Calculated properties

Crystal, Symmetry, System, Functional, Work function Φ [eV], experimental value
NiVSi(110), F-43m, 3.8 Å slab, PBEsol, 4.55, -
dhcp Al, P63/mmc, "(0001) surface, 16.4 Å film", PW91, 4.12, Al (Fm-3m): work function 4.28 eV (clean metal electrode)